Relaxed structures from a DFT study of these cases:
- bis(ethylbenzene)molybdenum adsorbed on amorphous Si3N4 with 4.3 F and 4.3 NH per nm²
- the reaction Mo(PhEt)2 → Mo(PhEt)* + PhEt (Mo(PhEt)2 = bis(ethylbenzene)molybdenum) on amorphous Si3N4 with 4.3 F and 4.3 NH per nm²
- the reaction N-H* + Mo(PhEt)2 → N-Mo(PhEt)(PhEt·H)* (Mo(PhEt)2 = bis(ethylbenzene)molybdenum) on amorphous Si3N4 with 4.3 F and 4.3 NH per nm²

They can include metastable forms and reference structures, such as a clean host or a free molecule. Learned potentials proposed many of the starting structures, and made any amorphous part.

A slab (C16F5H38MoN41Si31), relaxed in r2SCAN+rVV10 with the first 39 atoms held:
132
Lattice="10.7284 0 0 0.5929 10.8538 0 0 0 32.5" pbc="T T F"
H 2.188 4.547 6
H 5.754 2.33 6.18
H 10.494 4.26 6.169
H 3.997 7.335 6.398
H 6.981 8.052 6.418
H 3.483 2.948 6.589
H 6.258 10.457 6.727
H 5.228 4.858 6.786
Si 1.007 4.578 6.898
H 1.956 8.568 7.009
H 10.335 1.802 7.178
N 3.734 6.919 7.282
Si 5.192 1.868 7.478
N 3.711 2.662 7.536
N 8.811 6.255 7.483
H 2.967 10.382 7.474
N 5.474 0.144 7.553
H 8.732 0.884 7.606
H 11.187 8.916 7.608
N 0.959 6.191 7.706
Si 7.428 7.49 7.714
N 8.138 0.096 7.828
Si 4.791 5.75 7.882
Si 2.231 7.385 7.867
N 10.335 8.554 8.019
N 1.193 3.546 8.276
Si 10.277 6.88 8.401
N 3.258 10.443 8.433
Si 10.619 2.415 8.501
N 6.178 6.616 8.522
Si 6.696 0.455 8.708
N 6.376 2.136 8.84
Si 2.89 3.427 8.774
Si 9.291 9.658 8.783
Si 8.696 4.95 8.914
N 7.897 8.588 8.904
N 9.094 3.269 8.985
N 3.942 4.813 9.137
N 2.371 7.853 9.543
Si 2.27 0.801 9.617
N 0.547 1.142 9.562
Si 3.48 9.264 9.641
Si 7.495 3.033 9.817
N 9.794 5.959 9.79
N 7.269 4.74 9.885
N 3.089 2.272 10.005
N 4.979 8.647 10.038
Si 6.638 8.918 10.037
Si 6.419 6.2 10.213
N 7.108 10.532 10.345
N 9.65 10.521 10.306
Si 3.925 5.094 10.827
N 3.424 10.569 10.811
Si 10.53 0.257 10.892
Si 1.956 7.071 11.107
N 7.048 7.583 11.074
N 5.005 6.293 11.235
N 2.297 5.338 11.284
N 7.782 2.445 11.421
Si 10.012 5.753 11.458
Si 8.435 10.326 11.508
Si 3.657 2.456 11.637
N 4.646 3.803 11.649
Si 4.69 7.944 11.645
N 0.962 9.681 11.622
N 11.097 7.052 11.741
N 10.489 4.107 11.822
N 3.022 7.999 12.14
N 4.745 1.265 12.223
Si 9.419 2.743 12.233
N 10.478 1.359 12.257
Si 1.421 4.242 12.338
N 8.966 8.858 12.349
Si 4.37 10.704 12.273
Si 10.64 8.566 12.434
Si 6.465 1.731 12.483
N 8.697 6.025 12.525
Si 7.924 7.522 12.506
N 2.205 2.711 12.572
H 4.981 4.101 12.559
N 5.262 9.269 12.637
N 7.387 0.374 12.886
Si 2.128 9.358 12.866
Si 1.267 1.398 13.21
H 8.601 5.394 13.309
N 2.922 10.844 13.318
H 5.437 9.092 13.622
F 6.321 2.739 13.707
F 8.976 3.054 13.733
F 1.371 4.941 13.774
H 7.963 10.728 13.762
F 7.084 7.632 13.85
N 0.855 8.777 13.88
H 3.772 6.094 14.011
H 5.777 4.68 14.592
H 0.953 8.076 14.601
F 0.794 1.79 14.67
C 4.398 6.344 14.861
H 3.592 2.409 15.216
C 5.522 5.544 15.193
H 8.88 5.989 15.287
H 3.196 8.069 15.442
C 4.064 7.458 15.673
H 1.799 3.926 15.907
H 3.656 0.073 16.111
H 7.451 4.041 16.128
C 3.929 2.227 16.242
H 5.021 2.171 16.208
C 8.844 5.68 16.334
C 6.317 5.832 16.334
H 9.687 5.011 16.517
C 7.52 4.989 16.669
H 2.262 0.936 16.766
C 3.353 0.905 16.753
C 2.37 4.16 16.797
C 4.844 7.754 16.82
H 8.979 6.58 16.938
Mo 4.142 5.592 16.979
C 3.524 3.393 17.102
C 5.963 6.943 17.145
H 1.11 5.835 17.36
H 4.574 8.59 17.456
C 1.982 5.246 17.62
H 7.506 4.75 17.736
H 3.7 0.699 17.768
H 6.545 7.161 18.034
C 4.268 3.723 18.267
H 5.16 3.151 18.506
C 2.733 5.563 18.779
C 3.874 4.794 19.106
H 2.442 6.398 19.406
H 4.46 5.037 19.985

A slab (C16F5H38MoN41Si31), relaxed in r2SCAN+rVV10 with the first 39 atoms held:
132
Lattice="10.7284 0 0 0.5929 10.8538 0 0 0 32.5" pbc="T T F"
H 2.188 4.547 6
H 5.754 2.33 6.18
H 10.494 4.26 6.169
H 3.997 7.335 6.398
H 6.981 8.052 6.418
H 3.483 2.948 6.589
H 6.258 10.457 6.727
H 5.228 4.858 6.786
Si 1.007 4.578 6.898
H 1.956 8.568 7.009
H 10.335 1.802 7.178
N 3.734 6.919 7.282
Si 5.192 1.868 7.478
N 3.711 2.662 7.536
N 8.811 6.255 7.483
H 2.967 10.382 7.474
N 5.474 0.144 7.553
H 8.732 0.884 7.606
H 11.187 8.916 7.608
N 0.959 6.191 7.706
Si 7.428 7.49 7.714
N 8.138 0.096 7.828
Si 4.791 5.75 7.882
Si 2.231 7.385 7.867
N 10.335 8.554 8.019
N 1.193 3.546 8.276
Si 10.277 6.88 8.401
N 3.258 10.443 8.433
Si 10.619 2.415 8.501
N 6.178 6.616 8.522
Si 6.696 0.455 8.708
N 6.376 2.136 8.84
Si 2.89 3.427 8.774
Si 9.291 9.658 8.783
Si 8.696 4.95 8.914
N 7.897 8.588 8.904
N 9.094 3.269 8.985
N 3.942 4.813 9.137
N 2.371 7.853 9.543
Si 2.27 0.801 9.617
N 0.547 1.142 9.562
Si 3.48 9.264 9.641
Si 7.495 3.033 9.817
N 9.794 5.959 9.79
N 7.269 4.739 9.885
N 3.089 2.272 10.005
N 4.979 8.647 10.038
Si 6.638 8.918 10.037
Si 6.419 6.2 10.213
N 7.108 10.532 10.345
N 9.65 10.521 10.306
Si 3.924 5.094 10.827
N 3.424 10.569 10.811
Si 10.53 0.257 10.892
Si 1.955 7.07 11.108
N 7.048 7.583 11.074
N 5.005 6.292 11.235
N 2.297 5.338 11.284
N 7.782 2.445 11.421
Si 10.012 5.753 11.458
Si 8.435 10.327 11.508
Si 3.657 2.456 11.637
N 4.646 3.803 11.649
Si 4.689 7.944 11.645
N 0.962 9.681 11.622
N 11.097 7.052 11.741
N 10.489 4.107 11.822
N 3.022 7.999 12.14
N 4.745 1.265 12.224
Si 9.419 2.743 12.233
N 10.478 1.359 12.257
Si 1.421 4.242 12.338
N 8.966 8.858 12.348
Si 4.37 10.704 12.273
Si 10.64 8.566 12.434
Si 6.465 1.731 12.483
N 8.697 6.025 12.525
Si 7.923 7.522 12.505
N 2.205 2.711 12.572
H 4.981 4.101 12.559
N 5.262 9.269 12.637
N 7.386 0.374 12.886
Si 2.128 9.358 12.866
Si 1.267 1.397 13.21
H 8.604 5.396 13.312
N 2.922 10.843 13.318
H 5.438 9.093 13.622
F 6.322 2.74 13.706
F 8.976 3.053 13.733
F 1.371 4.94 13.775
F 7.084 7.634 13.85
H 7.963 10.728 13.762
N 0.855 8.778 13.88
H 3.765 6.095 14.017
H 5.785 4.693 14.573
H 0.951 8.077 14.601
F 0.795 1.789 14.67
C 4.392 6.342 14.867
H 3.613 2.39 15.189
C 5.525 5.548 15.185
H 8.882 6.045 15.283
H 3.18 8.05 15.471
C 4.052 7.443 15.693
H 1.817 3.891 15.909
H 3.726 0.048 16.072
H 7.477 4.057 16.085
C 3.966 2.206 16.209
H 5.058 2.164 16.16
C 8.853 5.707 16.321
C 6.324 5.832 16.324
H 9.703 5.041 16.482
C 7.536 4.996 16.643
H 2.324 0.885 16.739
C 3.415 0.872 16.718
C 2.394 4.118 16.797
C 4.836 7.734 16.839
H 8.984 6.592 16.948
Mo 4.156 5.564 16.979
C 3.557 3.358 17.084
C 5.964 6.93 17.149
H 1.124 5.776 17.392
H 4.564 8.563 17.482
C 2.004 5.192 17.637
H 3.773 0.668 17.73
H 7.526 4.736 17.705
H 6.55 7.146 18.036
C 4.31 3.683 18.246
H 5.208 3.117 18.469
C 2.763 5.503 18.793
C 3.915 4.742 19.099
H 2.47 6.328 19.431
H 4.507 4.981 19.975

A slab (C16F5H38MoN41Si31), relaxed in r2SCAN+rVV10 with the first 39 atoms held:
132
Lattice="10.7284 0 0 0.5929 10.8538 0 0 0 32.5" pbc="T T F"
H 2.188 4.547 6
H 5.754 2.33 6.18
H 10.494 4.26 6.169
H 3.997 7.335 6.398
H 6.981 8.052 6.418
H 3.483 2.948 6.589
H 6.258 10.457 6.727
H 5.228 4.858 6.786
Si 1.007 4.578 6.898
H 1.956 8.568 7.009
H 10.335 1.802 7.178
N 3.734 6.919 7.282
Si 5.192 1.868 7.478
N 3.711 2.662 7.536
N 8.811 6.255 7.483
H 2.967 10.382 7.474
N 5.474 0.144 7.553
H 8.732 0.884 7.606
H 11.187 8.916 7.608
N 0.959 6.191 7.706
Si 7.428 7.49 7.714
N 8.138 0.096 7.828
Si 4.791 5.75 7.882
Si 2.231 7.385 7.867
N 10.335 8.554 8.019
N 1.193 3.546 8.276
Si 10.277 6.88 8.401
N 3.258 10.443 8.433
Si 10.619 2.415 8.501
N 6.178 6.616 8.522
Si 6.696 0.455 8.708
N 6.376 2.136 8.84
Si 2.89 3.427 8.774
Si 9.291 9.658 8.783
Si 8.696 4.95 8.914
N 7.897 8.588 8.904
N 9.094 3.269 8.985
N 3.942 4.813 9.137
N 2.371 7.853 9.543
Si 2.266 0.798 9.619
N 0.542 1.139 9.566
Si 3.483 9.264 9.638
Si 7.495 3.032 9.819
N 9.793 5.958 9.791
N 7.269 4.739 9.883
N 3.091 2.266 9.997
N 4.98 8.641 10.032
Si 6.64 8.918 10.038
Si 6.419 6.198 10.211
N 7.107 10.531 10.347
N 9.648 10.504 10.318
Si 3.928 5.093 10.827
N 3.418 10.563 10.812
Si 10.523 0.26 10.902
Si 1.961 7.065 11.104
N 7.056 7.578 11.069
N 5.008 6.293 11.239
N 2.3 5.337 11.277
N 7.785 2.45 11.422
Si 10.017 5.749 11.457
Si 8.425 10.322 11.521
Si 3.663 2.455 11.626
N 4.653 3.801 11.637
Si 4.69 7.944 11.641
N 11.1 7.053 11.729
N 0.946 9.696 11.669
N 10.497 4.111 11.831
N 3.024 7.993 12.145
N 4.742 1.265 12.221
Si 9.418 2.75 12.238
N 10.475 1.365 12.263
Si 1.432 4.244 12.341
Si 4.364 10.707 12.274
Si 10.631 8.551 12.434
N 8.954 8.85 12.372
Si 6.462 1.742 12.492
H 4.995 4.086 12.549
N 8.71 6.021 12.537
Si 7.916 7.504 12.508
N 2.212 2.711 12.552
N 5.26 9.273 12.624
N 7.357 0.365 12.889
Si 2.13 9.346 12.883
Si 1.274 1.411 13.207
H 8.649 5.413 13.344
N 2.91 10.843 13.316
H 5.561 9.14 13.582
F 6.31 2.771 13.693
F 8.973 3.046 13.736
F 1.409 4.946 13.775
F 7.019 7.551 13.827
H 8.049 10.809 13.808
N 0.88 8.656 13.897
H 1.075 7.763 14.351
H 9.516 0.207 14.606
F 0.822 1.858 14.651
H 8.916 8.807 14.995
H 3.606 8.91 15.437
C 9.921 10.67 15.599
H 2.424 6.728 15.769
C 9.255 9.428 15.814
H 3.073 0.488 15.898
C 2.947 8.781 16.291
Mo 0.712 9.199 16.363
C 2.275 7.536 16.477
H 10.457 1.328 16.624
C 9.845 0.445 16.761
C 2.855 0.33 16.958
C 2.683 9.905 17.115
C 9.2 8.989 17.159
H 2.223 1.166 17.275
H 8.586 2.957 17.283
H 8.83 7.988 17.349
H 5.417 10.384 17.43
C 1.317 7.39 17.508
H 0.785 6.458 17.63
H 4.688 1.278 17.65
C 4.158 0.33 17.762
C 9.065 0.333 18.011
H 7.117 2.327 18.026
C 8.136 2.66 18.233
C 1.787 9.705 18.229
C 9.041 10.009 18.206
C 1.121 8.479 18.424
H 3.961 0.175 18.824
C 8.939 1.534 18.892
H 8.087 3.54 18.877
H 1.552 10.542 18.877
H 9.941 1.913 19.133
H 8.399 9.82 19.061
H 11.111 8.4 19.211
H 8.471 1.247 19.837

A slab (C16F5H38MoN41Si31), relaxed in r2SCAN+rVV10 with the first 39 atoms held:
132
Lattice="10.7284 0 0 0.5929 10.8538 0 0 0 32.5" pbc="T T F"
H 2.188 4.547 6
H 5.754 2.33 6.18
H 10.494 4.26 6.169
H 3.997 7.335 6.398
H 6.981 8.052 6.418
H 3.483 2.948 6.589
H 6.258 10.457 6.727
H 5.228 4.858 6.786
Si 1.007 4.578 6.898
H 1.956 8.568 7.009
H 10.335 1.802 7.178
N 3.734 6.919 7.282
Si 5.192 1.868 7.478
N 3.711 2.662 7.536
N 8.811 6.255 7.483
H 2.967 10.382 7.474
N 5.474 0.144 7.553
H 8.732 0.884 7.606
H 11.187 8.916 7.608
N 0.959 6.191 7.706
Si 7.428 7.49 7.714
N 8.138 0.096 7.828
Si 4.791 5.75 7.882
Si 2.231 7.385 7.867
N 10.335 8.554 8.019
N 1.193 3.546 8.276
Si 10.277 6.88 8.401
N 3.258 10.443 8.433
Si 10.619 2.415 8.501
N 6.178 6.616 8.522
Si 6.696 0.455 8.708
N 6.376 2.136 8.84
Si 2.89 3.427 8.774
Si 9.291 9.658 8.783
Si 8.696 4.95 8.914
N 7.897 8.588 8.904
N 9.094 3.269 8.985
N 3.942 4.813 9.137
N 2.371 7.853 9.543
Si 2.27 0.801 9.617
N 0.547 1.142 9.56
Si 3.481 9.264 9.641
Si 7.495 3.032 9.815
N 9.793 5.96 9.792
N 7.27 4.739 9.885
N 3.087 2.272 10.006
N 4.979 8.646 10.039
Si 6.638 8.917 10.038
Si 6.419 6.2 10.213
N 7.107 10.532 10.345
N 9.649 10.523 10.306
Si 3.924 5.094 10.827
N 3.425 10.569 10.81
Si 10.531 0.257 10.89
Si 1.955 7.071 11.109
N 7.051 7.581 11.073
N 5.005 6.293 11.233
N 2.298 5.338 11.287
N 7.786 2.442 11.417
Si 10.012 5.754 11.461
Si 8.434 10.331 11.507
Si 3.657 2.456 11.637
N 4.649 3.801 11.641
Si 4.687 7.942 11.647
N 0.965 9.679 11.614
N 11.097 7.053 11.745
N 10.49 4.11 11.829
N 3.021 7.997 12.144
N 4.746 1.265 12.222
Si 9.421 2.742 12.233
N 10.481 1.359 12.255
Si 1.423 4.245 12.346
N 8.963 8.862 12.346
Si 4.371 10.703 12.271
Si 10.637 8.571 12.429
Si 6.465 1.734 12.478
H 5.003 4.091 12.546
N 8.699 6.03 12.534
Si 7.923 7.526 12.506
N 2.208 2.712 12.577
N 5.262 9.269 12.636
N 7.387 0.379 12.887
Si 2.127 9.361 12.865
Si 1.268 1.396 13.209
H 8.609 5.404 13.323
N 2.924 10.843 13.316
H 5.437 9.094 13.621
F 6.318 2.76 13.686
F 8.974 3.048 13.732
F 1.379 4.941 13.784
F 7.079 7.645 13.848
H 7.953 10.727 13.76
H 4.08 5.574 13.911
N 0.843 8.8 13.876
H 0.913 8.131 14.629
F 0.793 1.775 14.671
H 6.255 4.665 14.818
C 4.548 6.018 14.783
H 2.949 7.454 15.058
H 4.028 2.227 15.152
C 5.765 5.503 15.301
H 8.943 6.298 15.402
C 3.896 7.091 15.44
H 2.059 3.544 15.807
H 4.753 10.729 16.008
C 4.31 2.039 16.193
H 5.404 2.035 16.225
C 6.347 6.059 16.471
C 8.848 6.371 16.488
H 2.677 0.653 16.562
C 3.766 0.678 16.636
C 4.463 7.651 16.613
C 2.584 3.821 16.713
H 7.784 4.504 16.709
H 8.73 7.428 16.737
Mo 4.204 5.413 16.931
H 9.781 6.015 16.929
C 3.794 3.162 17.048
C 7.66 5.551 16.997
C 5.685 7.136 17.117
H 3.958 8.461 17.127
H 1.166 5.373 17.236
C 2.077 4.863 17.526
H 4.044 0.467 17.671
H 6.111 7.553 18.024
H 7.642 5.582 18.09
C 4.477 3.557 18.231
H 5.41 3.069 18.492
C 2.768 5.251 18.701
C 3.968 4.59 19.056
H 2.385 6.055 19.318
H 4.507 4.885 19.948

A slab (C16F5H38MoN41Si31), relaxed in r2SCAN+rVV10 with the first 39 atoms held:
132
Lattice="10.7284 0 0 0.5929 10.8538 0 0 0 32.5" pbc="T T F"
H 2.188 4.547 6
H 5.754 2.33 6.18
H 10.494 4.26 6.169
H 3.997 7.335 6.398
H 6.981 8.052 6.418
H 3.483 2.948 6.589
H 6.258 10.457 6.727
H 5.228 4.858 6.786
Si 1.007 4.578 6.898
H 1.956 8.568 7.009
H 10.335 1.802 7.178
N 3.734 6.919 7.282
Si 5.192 1.868 7.478
N 3.711 2.662 7.536
N 8.811 6.255 7.483
H 2.967 10.382 7.474
N 5.474 0.144 7.553
H 8.732 0.884 7.606
H 11.187 8.916 7.608
N 0.959 6.191 7.706
Si 7.428 7.49 7.714
N 8.138 0.096 7.828
Si 4.791 5.75 7.882
Si 2.231 7.385 7.867
N 10.335 8.554 8.019
N 1.193 3.546 8.276
Si 10.277 6.88 8.401
N 3.258 10.443 8.433
Si 10.619 2.415 8.501
N 6.178 6.616 8.522
Si 6.696 0.455 8.708
N 6.376 2.136 8.84
Si 2.89 3.427 8.774
Si 9.291 9.658 8.783
Si 8.696 4.95 8.914
N 7.897 8.588 8.904
N 9.094 3.269 8.985
N 3.942 4.813 9.137
N 2.371 7.853 9.543
Si 2.264 0.798 9.619
N 0.54 1.136 9.567
Si 3.485 9.263 9.636
Si 7.494 3.032 9.819
N 9.792 5.959 9.79
N 7.269 4.74 9.883
N 3.087 2.267 10
N 4.981 8.641 10.031
Si 6.641 8.918 10.038
Si 6.419 6.199 10.21
N 7.11 10.532 10.347
N 9.654 10.493 10.323
Si 3.928 5.096 10.827
N 3.417 10.56 10.808
Si 10.524 0.258 10.911
Si 1.962 7.07 11.104
N 7.057 7.578 11.068
N 5.008 6.295 11.238
N 2.299 5.342 11.277
N 7.785 2.45 11.422
Si 10.016 5.752 11.456
Si 8.426 10.32 11.524
Si 3.661 2.459 11.629
N 4.652 3.804 11.638
Si 4.692 7.946 11.642
N 11.098 7.057 11.724
N 0.941 9.704 11.711
N 10.497 4.115 11.831
N 3.026 7.994 12.149
N 4.743 1.267 12.217
Si 9.418 2.755 12.236
N 10.476 1.374 12.259
Si 1.431 4.251 12.342
Si 4.363 10.711 12.269
Si 10.625 8.546 12.444
N 8.949 8.849 12.383
Si 6.462 1.742 12.492
H 4.992 4.089 12.55
N 8.711 6.022 12.538
Si 7.911 7.502 12.51
N 2.212 2.722 12.559
N 5.262 9.279 12.619
N 7.361 0.368 12.891
Si 2.138 9.336 12.912
Si 1.274 1.416 13.201
N 2.317 0 13.305
H 8.648 5.41 13.342
H 5.577 9.153 13.573
F 6.308 2.771 13.693
F 8.973 3.053 13.734
F 1.404 4.962 13.774
F 6.998 7.535 13.819
H 8.034 10.798 13.806
N 0.889 8.591 13.911
H 1.113 7.666 14.274
H 10.107 10.819 14.59
F 0.814 1.839 14.653
H 8.802 8.67 15.041
H 4.008 8.913 15.293
H 3.416 0.587 15.617
C 10.017 10.401 15.594
H 2.684 6.825 15.681
C 9.097 9.322 15.854
C 3.286 8.869 16.103
Mo 1.129 9.389 16.14
C 2.577 7.665 16.36
H 10.407 1.217 16.595
C 3.295 0.426 16.693
C 9.84 0.306 16.752
C 3.076 10.036 16.914
H 5.839 10.358 16.968
H 2.739 1.288 17.075
C 8.518 9.151 17.09
H 5.25 1.255 17.182
H 7.812 8.341 17.235
C 4.669 0.346 17.358
C 1.562 7.631 17.357
H 0.953 6.746 17.489
H 8.921 2.929 17.815
C 9.132 0.184 17.985
C 2.197 9.915 18.033
C 1.397 8.762 18.22
C 8.792 10.04 18.153
H 4.576 0.206 18.436
H 2.007 10.795 18.636
H 7.558 2.338 18.766
C 8.635 2.512 18.783
H 0.61 8.762 18.964
C 9.385 1.204 19.055
H 10.458 1.416 19.111
H 8.264 9.94 19.094
H 8.852 3.256 19.552
H 9.082 0.804 20.026

A slab (C16F5H38MoN41Si31), relaxed in r2SCAN+rVV10 with the first 39 atoms held:
132
Lattice="10.7284 0 0 0.5929 10.8538 0 0 0 32.5" pbc="T T F"
H 2.188 4.547 6
H 5.754 2.33 6.18
H 10.494 4.26 6.169
H 3.997 7.335 6.398
H 6.981 8.052 6.418
H 3.483 2.948 6.589
H 6.258 10.457 6.727
H 5.228 4.858 6.786
Si 1.007 4.578 6.898
H 1.956 8.568 7.009
H 10.335 1.802 7.178
N 3.734 6.919 7.282
Si 5.192 1.868 7.478
N 3.711 2.662 7.536
N 8.811 6.255 7.483
H 2.967 10.382 7.474
N 5.474 0.144 7.553
H 8.732 0.884 7.606
H 11.187 8.916 7.608
N 0.959 6.191 7.706
Si 7.428 7.49 7.714
N 8.138 0.096 7.828
Si 4.791 5.75 7.882
Si 2.231 7.385 7.867
N 10.335 8.554 8.019
N 1.193 3.546 8.276
Si 10.277 6.88 8.401
N 3.258 10.443 8.433
Si 10.619 2.415 8.501
N 6.178 6.616 8.522
Si 6.696 0.455 8.708
N 6.376 2.136 8.84
Si 2.89 3.427 8.774
Si 9.291 9.658 8.783
Si 8.696 4.95 8.914
N 7.897 8.588 8.904
N 9.094 3.269 8.985
N 3.942 4.813 9.137
N 2.371 7.853 9.543
Si 2.268 0.8 9.617
N 0.544 1.139 9.559
Si 3.481 9.263 9.638
Si 7.496 3.033 9.814
N 9.793 5.96 9.792
N 7.268 4.739 9.883
N 3.085 2.272 10.005
N 4.98 8.643 10.034
Si 6.64 8.915 10.038
Si 6.419 6.199 10.212
N 7.103 10.531 10.348
N 9.642 10.515 10.312
Si 3.922 5.099 10.827
N 3.427 10.568 10.809
Si 10.528 0.25 10.888
Si 1.95 7.076 11.11
N 7.057 7.578 11.07
N 5.006 6.294 11.239
N 2.293 5.343 11.275
N 7.787 2.446 11.416
Si 10.012 5.754 11.461
Si 8.427 10.327 11.516
Si 3.656 2.459 11.636
N 4.641 3.808 11.648
Si 4.684 7.945 11.64
N 0.964 9.669 11.598
N 11.091 7.056 11.747
N 10.491 4.107 11.821
N 3.023 7.997 12.148
N 4.748 1.27 12.223
Si 9.424 2.739 12.226
N 10.481 1.355 12.251
Si 1.423 4.245 12.33
Si 4.374 10.708 12.267
Si 10.633 8.572 12.444
N 8.949 8.859 12.377
Si 6.467 1.747 12.483
N 8.701 6.02 12.536
Si 7.915 7.51 12.512
N 2.205 2.714 12.571
H 4.982 4.099 12.558
N 5.267 9.272 12.627
N 7.383 0.386 12.89
Si 2.121 9.368 12.857
Si 1.268 1.398 13.207
H 8.614 5.396 13.327
N 2.927 10.848 13.31
H 5.472 9.113 13.607
F 6.319 2.778 13.686
F 8.984 3.044 13.726
F 1.386 4.952 13.764
F 7.027 7.557 13.839
H 7.968 10.749 13.771
N 0.847 8.821 13.87
F 0.796 1.775 14.671
H 0.922 8.239 14.702
H 3.037 7.159 14.938
H 10.13 6.4 15.156
H 5.329 5.465 15.27
H 2.95 4.696 15.513
H 5.28 3.758 15.728
H 10.925 4.158 15.7
H 2.661 9.5 15.797
H 9.758 8.771 15.892
C 3.03 7.36 16.008
C 5.042 4.768 16.063
H 8.465 3.922 16.228
C 10.16 6.656 16.212
C 3.555 4.906 16.398
H 9.345 2.418 16.503
C 2.819 8.678 16.488
C 9.954 7.997 16.626
C 10.564 4.199 16.729
C 9.234 3.449 16.843
H 5.663 4.995 16.932
C 3.232 6.28 16.909
H 3.275 4.167 17.155
C 10.432 5.631 17.156
H 0.591 3.704 17.347
Mo 1.25 7.31 17.44
H 8.878 3.442 17.875
C 2.789 8.929 17.88
C 10.019 8.33 18
H 2.607 9.932 18.246
C 3.217 6.552 18.302
H 9.878 9.356 18.318
C 10.49 5.983 18.531
C 2.992 7.862 18.79
H 3.36 5.735 19.001
C 10.283 7.318 18.955
H 10.711 5.214 19.263
H 2.963 8.045 19.858
H 10.351 7.569 20.006

A slab (C8F5H28MoN41Si31), relaxed in r2SCAN+rVV10 with the first 39 atoms held:
114
Lattice="10.7284 0 0 0.5929 10.8538 0 0 0 32.5" pbc="T T F"
H 2.188 4.547 6
H 5.754 2.33 6.18
H 10.494 4.261 6.169
H 3.997 7.335 6.398
H 6.981 8.052 6.418
H 3.483 2.948 6.589
H 6.258 10.457 6.727
H 5.228 4.859 6.786
Si 1.007 4.577 6.898
H 1.956 8.568 7.009
H 10.335 1.802 7.179
N 3.734 6.919 7.282
Si 5.192 1.868 7.478
N 3.711 2.662 7.536
N 8.811 6.255 7.483
H 2.967 10.382 7.474
N 5.474 0.144 7.553
H 8.732 0.884 7.606
H 11.187 8.916 7.608
N 0.959 6.191 7.706
Si 7.428 7.49 7.714
N 8.138 0.096 7.828
Si 4.791 5.75 7.882
Si 2.231 7.385 7.867
N 10.335 8.554 8.019
N 1.193 3.546 8.275
Si 10.277 6.88 8.401
N 3.258 10.443 8.433
Si 10.619 2.415 8.501
N 6.178 6.616 8.522
Si 6.697 0.455 8.707
N 6.376 2.136 8.839
Si 2.889 3.427 8.774
Si 9.291 9.658 8.783
Si 8.696 4.95 8.914
N 7.897 8.588 8.904
N 9.094 3.269 8.985
N 3.942 4.813 9.137
N 2.371 7.853 9.543
Si 2.256 0.8 9.619
N 0.536 1.132 9.572
Si 3.483 9.269 9.641
Si 7.494 3.034 9.814
N 9.793 5.95 9.784
N 7.269 4.74 9.884
N 3.075 2.273 10.01
Si 6.637 8.912 10.047
N 4.971 8.644 10.064
Si 6.421 6.202 10.215
N 7.118 10.53 10.345
N 9.681 10.467 10.334
Si 3.924 5.103 10.823
N 3.394 10.563 10.815
Si 10.556 0.229 10.936
Si 1.93 7.066 11.07
N 7.076 7.575 11.067
N 2.28 5.338 11.231
N 5.011 6.295 11.237
N 7.778 2.444 11.416
Si 9.997 5.76 11.451
Si 8.435 10.327 11.521
Si 3.646 2.469 11.64
N 4.637 3.813 11.649
N 11.074 7.072 11.681
Si 4.648 7.929 11.675
N 10.485 4.126 11.841
N 0.987 9.702 11.781
N 4.725 1.267 12.216
Si 9.407 2.752 12.231
N 2.97 7.913 12.181
N 10.476 1.385 12.257
Si 1.421 4.273 12.306
Si 4.329 10.714 12.275
Si 10.623 8.548 12.435
N 8.944 8.869 12.405
Si 6.445 1.746 12.479
N 8.702 6.027 12.539
Si 7.914 7.515 12.517
N 2.2 2.76 12.586
H 4.964 4.114 12.561
N 5.216 9.273 12.64
N 7.375 0.393 12.89
Si 2.165 9.327 13.101
Si 1.256 1.446 13.211
N 2.313 0.058 13.343
H 8.662 5.425 13.351
H 5.238 9.079 13.637
F 6.291 2.777 13.683
F 8.959 3.061 13.728
F 1.428 5.094 13.709
H 7.884 10.719 13.746
F 7.043 7.555 13.85
N 0.786 8.486 13.94
Mo 2.646 7.232 14.457
F 0.766 1.83 14.67
H 11.172 8.907 14.794
H 5.407 5.881 15.033
H 5.402 8.382 15.207
C 4.544 6.403 15.423
C 4.515 7.829 15.49
H 3.363 4.634 15.759
C 3.428 5.706 15.918
C 3.432 8.515 16.114
H 3.436 9.6 16.15
C 2.292 6.386 16.457
C 2.29 7.808 16.564
H 1.42 5.825 16.769
H 1.054 9.533 16.763
H 10.933 7.993 16.955
C 1.133 8.526 17.19
C 1.285 8.644 18.708
H 2.195 9.19 18.96
H 11.166 9.17 19.148
H 1.351 7.656 19.165
